Calculated properties

W substituting for Co at the coincidence interface of Si-terminated CoSi2(111) with Ru(0001), interfacial solute density of one atom per 0.86 nm², 7:13 surface cells in coincidence at 5.2°, ruthenium layer strained by 2% and 2% / r²SCAN (remark: not checked against measurements; an idealized interface, with no sites tried inside the Ru; the conductor would break within itself first) / free-surface segregation energy from its most stable form, off the lattice sites beside an empty Co site, in bulk CoSi2 (negative if bound) (solute on the CoSi2 fracture surface): -0.82 eV
Mg substituting for Co at the coincidence interface of Si-terminated CoSi2(111) with N-terminated WC-type TaN(0001), one solute atom per 0.86 nm², matched at 7:12 surface cells, rotated by 10.9°, TaN strained by -2.2% and -2.2% / r²SCAN (remark: not checked against measurements; an idealized interface, with no sites tried inside the TaN; may depend strongly on the coverage; a lower structure may exist; the clean interface may be only metastable; the conductor would break within itself first; the fracture surfaces are metastable) / free-surface segregation energy from its most stable form, off the lattice sites beside an empty Co site, in bulk CoSi2 (negative if bound) (solute on the CoSi2 fracture surface): -2.86 eV